According to optB88-vdW//rev-vdW-DF2, SiCl<sub>4</sub>* → SiCl<sub>3</sub>* + Cl* over Si-terminated NiSi<sub>2</sub>(111) in the presence of 3.5 CH<sub>3</sub> per nm² (slab area 1.15 × 10⁻¹⁴ cm² per cell) (remark: not checked against measurements) has an energy change of the surface reaction, each species adsorbed on its own of -0.90 eV.

According to HISS + one-dimensional multiphonon theory with HSE06 coupling, the Ru interstitial in elemental silicon (M<sub>tot</sub> = 1 μ_B at q = +1, M<sub>tot</sub> = 2 μ_B at q = 0) (remark: from an extrapolated curve; other routes probably dominate; such values missed their lab check badly, and real capture can be far faster) has a direct MPE hole capture cross section at 300 K (initial charge 0) of 5.3e-19 cm².

At the rev-vdW-DF2 on r2SCAN+rVV10 geometries level, the reaction Hf-O + HCl → Hf-Cl + H-O of one molecule with one Hf-O bond in a-HfAl<sub>2</sub>O<sub>5</sub> (lowest value found among bonds of this type) (remark: the same calculation in r2SCAN+rVV10 missed its lab check on reaction energies; a learned potential made the glass; the search is unsure in glasses with a metal; the attacked bond doesn't fully break) shows an overall reaction energy from the free gas molecule and guest-free glass to the product (negative if downhill) of -0.58 eV.

At the HSE06 hybrid DFT level, a complex of substitutional Zr on the Hf site and substitutional Lu on the Hf site in monoclinic hafnium dioxide (P2<sub>1</sub>/c, monoclinic) (charge 0, spin 1/2, about C1 symmetry, nucleus: O with 2 Hf at 2.11 to 2.21 Å and 1 Lu at 2.25 Å, with the most spin) shows a ¹⁷O Fermi contact term of -43.7 MHz, a ¹⁷O anisotropic HFCC A<sub>aniso</sub> (A∥ = A<sub>iso</sub> + 2A_aniso) of -120 MHz, a ¹⁷O nuclear quadrupole coupling e²Qq/h of -14.3 MHz, a η<sub>Q</sub> of 0.09, a net spin within the atom's Voronoi cell of 0.803 electrons and a s-orbital spin population in the atom's PAW sphere of 0.011 electrons.

According to r2SCAN meta-GGA, Sn migration by the interstitial mechanism in Ta4N3 (I4/mmm) (vacancy-ordered rock-salt structure) has a net Bader charge of the Sn atom in the transition state of -0.76 e, a m_Sn at the TS of 0 μ_B, a saddle-point relaxation volume of 29.8 Å^3, a shortest Sn–Ta separation in the transition-state geometry of 2.47 angstrom and a shortest Sn–N separation in the transition-state geometry of 2.83 angstrom.

At the r2SCAN+rVV10//rev-vdW-DF2 level, adsorbed CH<sub>3</sub> on Ru(10-15) with preadsorbed O at 8.9 atoms/nm² (slab area 1.35 × 10⁻¹⁴ cm² per cell) (remark: the same calculation in rev-vdW-DF2 missed its lab check on clean surfaces; the layer rearranges into a higher form than its reference, and a lower one may exist; the search may have missed a lower arrangement of the layer) shows an adsorption energy E<sub>ads</sub> (negative = bound) of -2.00 eV and an adsorption energy penalty vs. the clean surface (positive = weaker binding) of 0.60 eV.

At the harmonic transition-state theory on r2SCAN+rVV10//rev-vdW-DF2 level, the reaction hfac* + NH3* → Hhfac* + NH2* on Rh(100) (Hhfac: hexafluoroacetylacetone (enol), hfac: hexafluoroacetylacetonate) (remark: the same calculation in rev-vdW-DF2 missed its lab check on barriers; a lower minimum lies just before the saddle) shows a 200 °C forward rate constant per site at unit coverages, log10(k/s⁻¹) of 4.4, a 300 °C forward rate constant per site at unit coverages, log10(k/s⁻¹) of 5.6 and a 400 °C forward rate constant per site at unit coverages, log10(k/s⁻¹) of 6.4.

At the HSE06 hybrid DFT level, Ga replacing Si near the interface of Si<sub>3</sub>N<sub>4</sub> on the polar Al<sub>0.25</sub>Ga<sub>0.75</sub>N surfaces (1.7 Å into a-Si<sub>3</sub>N<sub>4</sub> from interface 1, where Si<sub>3</sub>N<sub>4</sub> meets the metal-polar (0001) face of Al<sub>0.25</sub>Ga<sub>0.75</sub>N, site with 4 bonds to N) (remark: one site in one model; this method missed its lab check; includes rebonding) shows a vertical charge transition level above the Al<sub>0.25</sub>Ga<sub>0.75</sub>N VBM (charge 0 → -1) of 2.13 eV, a Franck-Condon relaxation energy in charge state -1 after the vertical transition from 0 of 1.12 eV and a configuration coordinate displacement ΔQ for the 0/-1 transition of 5.4 amu^½ Å.

According to PBE0-D4//rev-vdW-DF2, solid Re(C5H4NO)(CO)4 (C5H4NO has SMILES [O-]C=C1C=CC=N1) (molecular crystal, space group P21/c, Z = 4 in the primitive cell) (remark: the same calculation in rev-vdW-DF2 missed its lab check on differences between like compounds; a free molecule wasn't fully relaxed) has a sublimation energy excluding zero-point and thermal contributions of 95.9 kJ mol⁻¹, a subl. enthalpy (298 K) of 90.9 kJ mol⁻¹ and a D4 term of the sublimation energy excluding zero-point and thermal effects of 104.9 kJ mol⁻¹.

According to DD-PBE0 on HSE06 geometries, a complex of the Li interstitial and substitutional Mg on the Si site in α-quartz silicon dioxide (P3<sub>2</sub>21, trigonal) (charge +1, spin 1, about C2 symmetry, nucleus: O with 2 Si at 1.59 to 1.64 Å, 2.52 Å from the atom with the most spin, mean of 2 alike) (remark: the ground state is unsure) has a ¹⁷O Fermi contact term of -1.48 MHz, a ¹⁷O anisotropic HFCC A<sub>aniso</sub> (A∥ = A<sub>iso</sub> + 2A_aniso) of -3.65 MHz, a ¹⁷O nuclear quadrupole coupling e²Qq/h of -5.30 MHz and a net spin within the atom's Voronoi cell of 0.035 electrons.

According to r2SCAN+rVV10, the band of the Al-O stretch of OH bonded to two Al (3 modes per cell) at the reacting site after the step O-H* + HfBr4 → O-HfBr3* + HBr on hydroxyl-terminated α-Al<sub>2</sub>O<sub>3</sub>(0001) (15.3 μ-OH/nm²) (computational cell 1.4 nm² in area) (remark: such values missed their lab check in r2SCAN+rVV10; the product may have lower forms; less sure, as it couples to atoms that were held) has an intensity-weighted mean harmonic frequency of 702 cm-1.

According to BEEF-vdW on rev-vdW-DF2 geometries, an ordered monolayer of the sulfonic acid C18H38O3S (R-SO3H → RSO3* + ½ H2, R = octadecyl) on clean Pt(111) single-crystal surface (molecules packed at 4.28 per nm², 2 to a cell) (remark: this kind of calculation missed its lab check; such changes were mostly too negative; includes a rearrangement of the surface) has a work function shift relative to the uncoated surface of -1.26 eV.

According to ωB97X-D3(BJ), the gas-phase ligand-exchange reaction AlF<sub>3</sub> + BBr<sub>3</sub> → AlBrF<sub>2</sub> + BBr<sub>2</sub>F has an entropy of the singlet transition state for step 2 of 2 relative to the separated reactants at 298 K and 1 bar of -161.1 J/(mol K) and a ΔZPE‡ relative to separated reactants (singlet path, step 2 of 2) of 2.3 kJ mol⁻¹.

According to HISS, Fe on Ga's site near the interface of Si3N4 on the polar faces of GaN (3.2 Å into the GaN from interface 1, the Ga face, (0001), of GaN against Si3N4) (remark: one site in one model) has a 0/-1 trap level above the GaN valence band edge of 2.52 eV.

According to r2SCAN meta-GGA, a Ga atom (bonded to 4 O; 1.75 Å from the defect) at an O vacancy (charge +2; the missing O was bonded to 1 In and 2 Ga; nearest metals Ga at 1.7 Å, Ga at 2.3 Å, In at 2.5 Å, Ga at 3.0 Å and Ga at 3.2 Å) in amorphous In-Ga oxide (In:Ga = 1:5) (remark: not checked against measurements; a learned potential made the glass; without the cell's charged background, about 0.2 eV higher per unit of positive charge; with the core hole its sign may differ) has an initial-state Ga 1s core-level shift (CLS) from the mean Ga binding energy in the defect-free film of 0.09 eV and a Ga 1s binding energy shift in the initial-state approximation, relative to the same atom without the defect of 0.21 eV.

At the r2SCAN+rVV10 level, the band of the C-H stretch of CH bonded to two C and two Mo (4 modes per cell) at the reacting site before the step C5H5* + H* → CpH (earlier: CpH dissociates at a bond to H) on uncovered (110) face of molybdenum (computational cell 1.1 nm² in area) shows an average length of the bonds undergoing the stretching vibration of 1.087 angstrom and a Cartesian interatomic force constant along the bond of 31.8 eV/Å².

According to rev-vdW-DF2, the band of the wag of NH2 bonded to Al (the lower in wavenumber of 2 such; one mode per cell) at the reacting site after the step N-H* + HfCl4 → N-HfCl3* + HCl on AlN(10-10) with all Al on-top sites singly occupied by NH<sub>2</sub> and all N on-top sites by H (computational cell 0.9 nm² in area) (remark: not checked against measurements; the product may have lower forms; less sure, as it couples to atoms that were held) has an integrated IR absorption intensity per cell, polarised along the surface normal of 0.2 km/mol.

At the B3LYP-D4/C-PCM level, the third transition state in the aqueous cleavage of the Si-Si bond of Si(OH)F-Si on an edge of a ten-atom cage cut from silicon and capped with H, as on a (100) face (a cluster model of silicon) by F⁻ with NH4⁺ (3 further explicit waters, etchant at 1 mol/L, its parts already together, associative path; at this point: H transfer) shows a Si–Si distance to the leaving group of 4.111 angstrom and an imaginary frequency (absolute value) of 665 cm-1.

According to LC-ωPBE-D3(BJ)/SMD//B3LYP-D4, aqueous H<sub>2</sub>O<sub>2</sub> oxidation of Si–H in Si(SiH<sub>3</sub>)<sub>2</sub>F-H with NH<sub>3</sub> present, a cluster model of Si (microsolvated by 3 additional waters, 1 M etchant with its components preassociated, oxidation via a stepwise route) (remark: this method missed its lab check) has a complexation free energy at 25 °C (reactant complex minus separated reactants) of 24.6 kJ mol⁻¹, a Gibbs energy of the addition intermediate at 25 °C measured from the isolated reactants of 3.8 kJ mol⁻¹, a G(TS2) − G(separated reactants) at 25 °C (TS2: H–O formation, Si–H and O–O cleavage) of 87.4 kJ mol⁻¹ and a ΔG of the product complex vs. separated reactants (25 °C) of -424.0 kJ mol⁻¹.

At the RPBE level, diffusion of the pair of substitutional S and a vacancy on Ni sites along the (011) twin boundary in MnP-type NiSi (remark: not checked against measurements) shows a segregation energy relative to the same defect in bulk NiSi (negative = favourable) of -0.66 eV.

According to ωB97X-D3(BJ), the gas-phase ligand-exchange reaction HfHF<sub>3</sub> + AlH<sub>3</sub> → HfH<sub>2</sub>F<sub>2</sub> + AlH<sub>2</sub>F has a Δ<sub>r</sub>S(298 K, 1 bar) of 14.6 J/(mol K) and a ZPE correction to ΔH<sub>rxn</sub> of 1.9 kJ mol⁻¹.

At the RPBE//r2SCAN+rVV10 level, the reaction SiHCl3(g) + H* → SiHCl2* + HCl(g) (exchange with a surface group; the two bonds swap partners) at a surface Ge atom on H/Ge(001)-(2×1) (slab model with a 2.56 nm² lateral cell) (remark: not checked against measurements) shows an activation barrier relative to the adsorbed state of 1.93 eV, an E<sub>TS</sub> relative to separated reactants of 2.35 eV, a reverse barrier from the adsorbed products of 1.29 eV and an energetic span of the reaction path, desorption included (largest rise from any state to a later one) of 2.35 eV.

According to r2SCAN meta-GGA, an In atom (bonded to 5 O and 1 H; to 5 O without the defect; 2.02 Å from the defect) at interstitial H (charge -1; as H on metal; nearest metals In at 1.9 Å, In at 2.0 Å, In at 2.7 Å, In at 2.9 Å and In at 3.5 Å) in amorphous In-Ga-Zn oxide (In:Ga:Zn = 4:1:1) (remark: such values missed their lab check, which had only other elements; a learned potential made the glass; usually not the lowest form at this charge) has an indium-115 quadrupolar coupling C_Q of -139 MHz and an asymmetry parameter η of the electric field gradient tensor of 0.27.

According to r2SCAN meta-GGA, an O atom (bonded to 2 In and 2 Zn; 2.87 Å from the defect) at an O vacancy holding two H (charge 0; as two H on metals; the missing O was bonded to 2 Ga and 1 Zn; nearest metals Zn at 1.7 Å, Ga at 1.9 Å, Ga at 2.1 Å, Ga at 3.1 Å and Zn at 3.3 Å) in non-crystalline In–Ga–Zn oxide with [In]:[Ga]:[Zn] = 1:2:1 (remark: not checked against measurements; a learned potential made the glass; with the core hole its sign may differ) has an initial-state O 1s core-level shift (CLS) from the mean O binding energy in the defect-free film of -0.18 eV and an O 1s binding energy shift in the initial-state approximation, relative to the same atom without the defect of 0.02 eV.

According to HSE06 on r2SCAN geometries, an O atom (of a hydroxyl; neighbours In at 2.15 Å (which has 5 O), In at 2.34 Å (6 O), In at 2.52 Å (5 O); H at 0.978 Å; 0.98 Å from the defect) at interstitial H (charge +1; as a hydroxyl; nearest metals In at 2.6 Å, In at 2.7 Å, In at 2.8 Å, In at 2.9 Å and Ga at 3.1 Å) in non-crystalline In–Ga–Zn oxide with [In]:[Ga]:[Zn] = 4:2:3 (remark: such values missed their lab check; a learned potential made the glass; the sign means little, as η is near 1) has a C_Q (e²qQ/h) of ¹⁷O of -5.85 MHz and an asymmetry parameter η of the electric field gradient tensor of 0.93.

According to RPBE//r2SCAN+rVV10, initially bare Al(100), after adsorbing 9.4 S per nm² (1.27 nm² cell) (remark: a rebuilt layer, which a real surface needn't reach; r2SCAN+rVV10 missed its lab check on level shifts) has a Φ of 4.62 eV and a change in work function from the unmodified surface of 0.38 eV.

At the HSE06 on r2SCAN geometries level, an O atom (bonded to 1 In, 1 Ga and 1 Zn; 3.57 Å from the defect) at interstitial H (charge -1; as a hydroxyl; nearest metals Ga at 2.4 Å, In at 2.7 Å, Ga at 3.0 Å, Ga at 3.3 Å and Ga at 3.4 Å) in non-crystalline In–Ga–Zn oxide with [In]:[Ga]:[Zn] = 1:4:1 (remark: such values missed their lab check; a learned potential made the glass; metals trap two of the electrons, and in HSE06 such forms are almost never as stable as charge +1; includes a lasting rearrangement of the glass) shows a C_Q (e²qQ/h) of ¹⁷O of 4.76 MHz.

According to harmonic transition-state theory on r2SCAN+rVV10//rev-vdW-DF2, the reaction CH3CCHCCH3* → CH3CCHCCH2* + H* on Co/Si-terminated CoSi2(110) (remark: the same calculation in rev-vdW-DF2 missed its lab check on barriers) has a log10(k<sub>1</sub>/s⁻¹), forward step, T = 200 °C of 2.8, a log10(k<sub>1</sub>/s⁻¹), forward step, T = 300 °C of 4.5, a log10(k<sub>1</sub>/s⁻¹), forward step, T = 400 °C of 5.7 and a log10 k<sub>b</sub> (s⁻¹ per site, unit coverages) at 300 °C of 6.3.

According to r2SCAN meta-GGA, B on Mg's site next to Ti on Mg's site in MgO (Fm-3m) (charge +3, Cs symmetry, local vibrational mode: the 2nd highest of 4) (remark: its lab check passed, but had no case like this) has a harmonic wavenumber of 1146 cm-1, a harmonic vibrational frequency with the defect's ¹¹B replaced by ¹⁰B of 1187 cm-1 and a harmonic wavenumber after ¹⁶O → ¹⁸O isotopic substitution of one oxygen atom 1.41 Å from the defect's boron of 1137 cm-1.

According to PBEsol + Kubo-Greenwood, Ar randomly substituted for Sc in scandium trialuminide (Pm-3m, cubic) (23% of Sc sites, equivalent to 5.8 per 100 total lattice sites, no thermal vibrations, isotropic average) (remark: over 15% unsure, as the sampled cells differ; many defects may have changed form on relaxing) has an electrical resistivity in the T → 0 limit of 72.0 μΩ·cm and a ratio of residual resistivity ρ<sub>0</sub> to defect content of 12 μΩ cm per % of sites.

According to HSE06 ΔSCF, an O atom (bonded to 1 Si at 1.72 Å and 2 Al at 1.87 to 1.96 Å; 2.3 Å from the defect's centre; 0.9 Å into the amorphous Al2O3 from the interface at the Si face (0001) of 4H-SiC) at an O vacancy (charge 0; 2.9 Å into the amorphous Al2O3 from the interface at the Si face (0001) of 4H-SiC) in a stack of Al<sub>2</sub>O<sub>3</sub> on a 4H-SiC(0001) substrate (remark: atoms' shifts narrowly missed their lab check; one small model of the interface) has an E<sub>B</sub>(O 1s, with defect) − E<sub>B</sub>(O 1s, same atom without defect) of 0.12 eV.

At the r2SCAN meta-GGA level, rutile GeO2 (P42/mnm) with Ce on 4.17% of the Ge sites (1.5×10²¹ cm⁻³) (periodic array of neutral dopants, at the undoped r2SCAN lattice, site symmetry mmm) (remark: not checked against measurements; another form is close in energy, and other methods may prefer it) shows an avg. NN bond length at the Ce atom of 2.136 angstrom, a minimum nearest-neighbor bond length d<sub>min</sub> of Ce of 2.125 angstrom, a maximum nearest-neighbour distance of Ce of 2.142 angstrom, a shift of Ce away from its nominal lattice site of 0.00 angstrom, an average nearest-neighbor distance of the replaced atom in the undoped crystal of 1.888 angstrom and a mean linear strain ε<sub>lin</sub> if the fixed-cell constraint were released of 0.930 %.